## MgGaTe3 (space group No. 11)
r2SCAN+rVV10 results
ε2^inter(3 eV): 4.6
ε2^inter(5 eV): 12

## Zr2NbRu3 (space group No. 65)
DFT (r2SCAN) results
ε2^inter(3 eV): 25
ε2^inter(5 eV): 15

## MgCu2Al5 (space group Immm)
DFT (r2SCAN) results
ε2^inter(0.5 eV): 77
ε2^inter(0.75 eV): 86
ε2^inter(1 eV): 76
ε2^inter(1.25 eV): 62
ε2^inter(1.5 eV): 54
ε2^inter(2 eV): 33

## TaV4W (space group F-43m)
DFT (r2SCAN) results
ε2^inter(0.5 eV): 36
ε2^inter(0.75 eV): 47
ε2^inter(1 eV): 34
ε2^inter(1.25 eV): 33
ε2^inter(1.5 eV): 38
ε2^inter(2 eV): 42